Simulation summary

[r2SCAN on HSE06 geometries] wurtzite AlN, nearest-neighbor O_N–Zr_Al pair, charge +1, spin 1/2, about Cs symmetry, nucleus: Al with 4 N at 1.86 to 1.90 Å, 3.19 Å from the atom with the most spin, mean of 2 alike (remark: the isotropic part lacks core polarization): a_iso(²⁷Al) = 16.5 MHz, ²⁷Al anisotropic hyperfine constant b (A∥ = a + 2b) = 1.22 MHz
[DFT-HSE06] α-Al2O3, nearest-neighbor Ca_Al–H_i pair, charge +2, spin 1, about C1 symmetry, nucleus: Al with 6 O at 1.80 to 2.12 Å, 5.85 Å from the atom with the most spin (remark: the isotropic part lacks core polarization): a_iso(²⁷Al) = -12.2 MHz, ²⁷Al anisotropic hyperfine constant b (A∥ = a + 2b) = 0.28 MHz